A surface Ti atom (bonded to 5 N, and to I of the adsorbate; 0.1 Å below the adsorbate-free surface's top heavy atom; one of 4 alike) beside intact adsorbed HfI4 on bare, unpassivated (100) TiN (coverage 0.86 per nm²) was studied in r2SCAN ΔSCF on r2SCAN+rVV10 geometries (remark: its lab check passed, but had no case like this; its calibration, in a metal, may not carry over), where its Ti 2p3/2 core-level binding energy (CLBE, Fermi-level reference, aligned to one measured peak) equals 454.75 eV.
A surface Ti atom (bonded to 10 Si; 2.1 Å below the surface's top heavy atom; one of 4 alike) of bare C54-TiSi2(001) was studied in RPBE ΔSCF on r2SCAN+rVV10 geometries (remark: its lab check passed, but had no case like this; the thin slab distorts; the surface is metastable, as it has a lower form; its calibration, in a metal, may not carry over), where its Ti 2p3/2 core-level binding energy (CLBE, Fermi-level reference, aligned to one measured peak) equals 453.70 eV.